Simulation summary

r²SCAN+rVV10 predicts that the reaction O-H* + HfCp(OMe)3 → O-Hf(OMe)3* + CpH (HfCp(OMe)3 = (cyclopentadienyl)trimethoxohafnium) on disordered RuO2 on Ru(0001) with an OH density of 3.8 nm⁻² (ruthenium native-oxide model) (A = 1.57 nm² per cell) (remark: one patch of a glass that a learned potential made; other bonds change too) has a d(Hf–O) of the new bond in the product of 1.93 Å.